With r2SCAN + transition-state theory with r2SCAN vibrations, we obtain for the nickel adatom on the Si termination of MnP-type NiSi(011) (most stable bulk-truncated termination) (remark: this method missed its lab check on pure metals' adatoms; uses lower magnetic states in which it wasn't relaxed) a log10 of the surface-defect hopping diffusivity in cm²/s at 300 °C, parallel to [100] of -10.0, a log10(δD_s / cm³ s⁻¹) at 100 °C along [100], stoichiometric crystal of -38.0, a log10(δD_s / cm³ s⁻¹) at 300 °C along [100], stoichiometric crystal of -28.1 and a log10(δD_s / cm³ s⁻¹) at 400 °C along [100], stoichiometric crystal of -25.3.
With RPBE + transition-state theory with r2SCAN vibrations, we obtain for an Al interstitial (Al_i) in Al2Ca (space group Fd-3m) (remark: the same calculation in r2SCAN missed its lab check on diffusion in compounds) a log₁₀ of the defect's own diffusivity (cm²/s, not multiplied by defect concentration) at 300 °C of -3.7.
With r2SCAN + transition-state theory with r2SCAN vibrations, we obtain for Os_Al–V_Al defect complex in Al3Os2 (space group I4/mmm) (remark: this method missed its lab check on diffusion in compounds; its lowest form is Os vacancy plus 2 × Os on Al's site; a lower path may exist; uses lower magnetic states in which it wasn't relaxed) a base-10 logarithm of the c-axis defect diffusivity in cm²/s at 300 °C of -28.4.
With r2SCAN + transition-state theory with r2SCAN vibrations, we obtain for the Ti adatom on Si-terminated C54 TiSi2(111) (ideal cut, with a the shortest axis and c the longest) (remark: this method missed its lab check on pure metals' adatoms; a lower path may exist; uses lower magnetic states in which it wasn't relaxed; another, rearranged cut of this plane is lower; the path runs obliquely to this direction) a log10 of the surface-defect hopping diffusivity in cm²/s at 300 °C, parallel to [-110] of -16.6, a log10(δD_s / cm³ s⁻¹) at 100 °C along [-110], stoichiometric crystal of -48.3, a log10(δD_s / cm³ s⁻¹) at 300 °C along [-110], stoichiometric crystal of -34.9 and a log10(δD_s / cm³ s⁻¹) at 400 °C along [-110], stoichiometric crystal of -31.2.
With r2SCAN + transition-state theory with r2SCAN vibrations, we obtain for the Rh vacancy (VRh) in Rh2Si (space group Pnma) (remark: this method missed its lab check on diffusion in compounds) a log10 of the defect diffusion coefficient along the b axis in cm²/s at 300 °C of -10.3.
Calculations on atomic Al(ads) on the Al/Ni-terminated (211) plane of CsCl-type NiAl (surface reconstruction not considered) with PBEsol + transition-state theory with r2SCAN vibrations (remark: the same calculation in r2SCAN missed its lab check on pure metals' adatoms) yield a log10 D_defect (cm²/s) at 300 °C, ⊥ [01-1] of -10.4, a log10 [δ_sD_s (cm³/s)] across [01-1], 100 °C, stoichiometric compound of -25.2, a log10 [δ_sD_s (cm³/s)] across [01-1], 300 °C, stoichiometric compound of -19.8 and a log10 [δ_sD_s (cm³/s)] across [01-1], 400 °C, stoichiometric compound of -18.3.
With RPBE + transition-state theory with r2SCAN vibrations, we obtain for the Al vacancy (VAl) in AlCu (space group C2/m) (lattice parameter β = 125 deg) (remark: the same calculation in r2SCAN missed its lab check on diffusion in compounds; its lowest form is Cu vacancy plus Cu on Al's site) a log10 of the defect diffusion coefficient along the b axis in cm²/s at 300 °C of -9.1.
With r2SCAN + transition-state theory with r2SCAN vibrations, we obtain for the Ni adatom on Si-terminated fluorite NiSi2(311) (ideal cut, lowest-energy termination) (remark: this method missed its lab check on pure metals' adatoms; its lowest form is Ni on Si's site plus Si adatom; a lower path may exist; a lower form of the defect may exist; this ideal face wouldn't be stable in equilibrium) a log10 D_defect (cm²/s) at 300 °C, ⊥ [0-11] of -16.8.